{"compound": "Ru(hfac)2(CO)2 adsorbed on Ru(0001) precovered with 3.8 CO per nm²", "system": "1.59 nm² cell, hfac: hexafluoroacetylacetonate", "method": "rev-vdW-DF2", "remark": "this method missed its lab check on clean surfaces", "adsorption energy (negative values indicate binding) [eV]": -2.95, "change in adsorption energy relative to the clean surface (positive = weaker binding) [eV]": 0.40}
{"compound": "MoHCp(CO)3 adsorbed on Mo(110) precovered with 9.1 CO per nm²", "system": "1.75 nm² cell", "method": "optB88-vdW//rev-vdW-DF2", "remark": "the same calculation in rev-vdW-DF2 missed its lab check on clean surfaces", "adsorption energy (negative values indicate binding) [eV]": -3.98}
{"compound": "IrCp(CO)2 adsorbed on Ir(211) precovered with 1.6 (Cp) per nm²", "system": "1.82 nm² cell", "method": "optB88-vdW//rev-vdW-DF2", "remark": "the same calculation in rev-vdW-DF2 missed its lab check on clean surfaces", "adsorption energy (negative values indicate binding) [eV]": -4.60}
{"compound": "RhCl(CO)2 on CH3-precovered Rh(211) (7.5 CH3/nm²)", "system": "1.07 nm² cell", "method": "rev-vdW-DF2", "remark": "this method missed its lab check on clean surfaces; the layer rearranges into a higher form than its reference, and a lower one may exist", "adsorption energy (negative values indicate binding) [eV]": -1.98}